Simulation summary

compound & space group & system & method & remark & formation energy E$_f$ [eV] \\
\hline
Al$_2$NiIr$_2$MnZr$_2$ & P$\bar{4}$m2 & neutral aluminum-on-manganese antisite defect (Al$_{\mathrm{Mn}}$), 32-atom supercell, referenced to the pure elements & MACE-MPA-0 (machine-learned potential) & - & 0.08 \\
TiSi2C3 & Cm & neutral C vacancy (site 2 of 6), 48-atom cell, from the pure elements & DFT-PBEsol & - & 2.48 \\
Cr$_4$ZnCuS$_8$ & I$\bar{4}$m2 & neutral copper-on-chromium antisite defect (Cu$_{\mathrm{Cr}}$), 28-atom supercell, referenced to the pure elements & DFT-PBEsol & - & 2.00 \\
Sn$_2$Au$_2$Sr$_3$ & C2/m & neutral tin vacancy (V$_{\mathrm{Sn}}$), 28-atom supercell, referenced to the pure elements & DFT-r2SCAN & - & 1.48 \\
Zr$_6$HfSc & Amm2 & neutral hafnium vacancy (V$_{\mathrm{Hf}}$), 32-atom supercell, referenced to the pure elements & r²SCAN+D3(BJ)-ATM+SOC & doubtful: it includes the strain energy of another functional's geometry & 2.80 \\
ordered Sr$_{0.5}$Ca$_{0.5}$Ga$_2$ & F$\bar{4}$3m & neutral calcium vacancy (V$_{\mathrm{Ca}}$), 48-atom supercell, referenced to the pure elements & r²SCAN+SOC & doubtful: it includes the strain energy of another functional's geometry & 1.50 \\
ordered Sc$_{0.25}$In$_{0.125}$Al$_{0.625}$N & Pm & neutral aluminum vacancy (V$_{\mathrm{Al}}$) (site 2 of 5), 32-atom supercell, referenced to the pure elements & r²SCAN+D3(BJ)-ATM & doubtful: it includes the strain energy of another functional's geometry & 9.18 \\
AlZn$_4$Cu$_3$Y$_2$ & P$\bar{4}$m2 & neutral copper-on-zinc antisite defect (Cu$_{\mathrm{Zn}}$) (site 1 of 3), 40-atom supercell, referenced to the pure elements & r²SCAN+SOC & doubtful: it includes the strain energy of another functional's geometry & 0.43 \\
Ba2PoMnO6 & Fm-3m & neutral Mn interstitial, 40-atom cell, from the pure elements & TM & not the ground state; doubtful: it includes the strain energy of another functional's geometry & 3.24 \\
W$_2$NbVO$_{10}$ & P4mm & neutral oxygen vacancy (Vac$_{\mathrm{O}}$) (next to 1 V), 28-atom supercell, referenced to the pure elements & DFT-r2SCAN & - & 3.16 \\
Al$_8$YCa$_3$ & P3m1 & neutral calcium vacancy (V$_{\mathrm{Ca}}$) (next to 12 Al, 3 Ca and 1 Y), 36-atom supercell, referenced to the pure elements & DFT-HSE06 & doubtful: it includes the strain energy of another functional's geometry & 1.82 \\
Cr$_3$Ti$_3$CN$_5$ & P3m1 & neutral nitrogen vacancy (V$_{\mathrm{N}}$) (site 4 of 5), 48-atom supercell, referenced to the pure elements & DFT-HSE06 & not the ground state; doubtful: it includes the strain energy of another functional's geometry & 2.27 \\
ordered PtS$_{0.4}$Se$_{1.2}$Te$_{0.4}$ & Cm & neutral platinum vacancy (V$_{\mathrm{Pt}}$) (next to 2 S, 3 Se and 1 Te), 30-atom supercell, referenced to the pure elements & rVV10 & - & 2.15 \\
RhNb$_{14}$Ta & P4/mmm & neutral niobium vacancy (V$_{\mathrm{Nb}}$) (site 3 of 5), 32-atom supercell, referenced to the pure elements & DFT-r2SCAN & - & 3.13 \\
Pd$_3$LaS$_4$ & Pm$\bar{3}$n & neutral boron at an interstitial site (B$_{\mathrm{i}}$), 32-atom supercell, referenced to the pure elements & DFT-HSE06 & doubtful: it includes the strain energy of another functional's geometry & 2.40 \\
AlPt$_2$Hf$_2$Sb & Fdd2 & neutral hafnium vacancy (V$_{\mathrm{Hf}}$), 24-atom supercell, referenced to the pure elements & SevenNet-0 (machine-learned potential) & - & 2.32 \\
YRb$_2$CsI$_6$ & R3 & neutral rubidium vacancy (V$_{\mathrm{Rb}}$) (site 1 of 2), 30-atom supercell, referenced to the pure elements & DFT-PBEsol & - & 3.84 \\
Ga$_7$Pt$_2$Sc & I4/mmm & neutral scandium-on-gallium antisite defect (Sc$_{\mathrm{Ga}}$) (10-fold site), 30-atom supercell, referenced to the pure elements & DFT-r2SCAN & - & -1.28 \\
Ag$_5$Au$_7$ & C2/m & neutral silver vacancy (V$_{\mathrm{Ag}}$) (next to 4 Ag and 8 Au), Au-rich limit, 36-atom supercell & rev-vdW-DF2 & doubtful: it includes the strain energy of another functional's geometry & 0.79 \\
ordered CdS$_{0.25}$Se$_{0.25}$Te$_{0.5}$ & P$\bar{4}$m2 & neutral hydrogen at an interstitial site (H$_{\mathrm{i}}$), 32-atom supercell, referenced to the pure elements & DFT-HSE06 & doubtful: it includes the strain energy of another functional's geometry & 1.74 \\
Ca3Pt2Ga9 & C2/m & neutral Ca-on-Pt antisite, 28-atom cell, from the pure elements & r²SCAN+SOC & doubtful: it includes the strain energy of another functional's geometry & 1.91 \\
WTi2C2Si & P3m1 & neutral H interstitial, 48-atom cell, from the pure elements & DFT-PBEsol & - & 0.52 \\
AlTa$_4$Si & P4/mcc & neutral silicon vacancy (V$_{\mathrm{Si}}$), 24-atom supercell, referenced to the pure elements & DFT-HSE06 & doubtful: it includes the strain energy of another functional's geometry & 3.71 \\
MnMg$_2$BaSe$_4$ & P2$_1$/m & neutral selenium vacancy (V$_{\mathrm{Se}}$) (next to 4 Mg), 32-atom supercell, referenced to the pure elements & N12 & doubtful: it includes the strain energy of another functional's geometry & 3.07 \\
ordered WS$_{1.5}$Se$_{0.5}$ & Imm2 & neutral selenium vacancy (V$_{\mathrm{Se}}$), 24-atom supercell, referenced to the pure elements & GAM & doubtful: it includes the strain energy of another functional's geometry & 2.06 \\
ordered In$_{0.5}$Ga$_{0.5}$Se & P3m1 & neutral selenium vacancy (V$_{\mathrm{Se}}$) (site 4 of 4), 32-atom supercell, referenced to the pure elements & PET-OMat-S+D3(BJ) (machine-learned potential) & - & 2.05 \\
AgCu2BiF8 & I-4 & neutral Ag-on-Cu antisite (site 2 of 2), 24-atom cell, from the pure elements & DFT-r2SCAN & - & 1.50 \\
Au$_3$SrGe & C2/m & neutral strontium interstitial (Sr$_{\mathrm{i}}$), 30-atom supercell, referenced to the pure elements & AM05 & doubtful: it includes the strain energy of another functional's geometry & -0.05 \\
Ir8Co & I4/mmm & neutral Ir vacancy (next to 1 Co and 11 Ir), 27-atom cell, Ir-rich & DFT-PBEsol & - & 2.18 \\
WZrO$_4$ & I4$_1$/amd & neutral zirconium-on-tungsten antisite defect (Zr$_{\mathrm{W}}$), 24-atom supercell, referenced to the pure elements & r²SCAN-L & doubtful: it includes the strain energy of another functional's geometry & -6.00 \\
In3GaAl4N8 & P3m1 & neutral Al vacancy (site 2 of 4), 48-atom cell, from the pure elements & DFT-PBEsol & - & 8.58 \\
RuY$_6$I$_{10}$ & P$\bar{1}$ & neutral iodine interstitial (I$_{\mathrm{i}}$), 34-atom supercell, referenced to the pure elements & DFT-HSE06 & doubtful: the cells may be in different spin or electronic states, so their differences needn't come from the stated change & -0.62 \\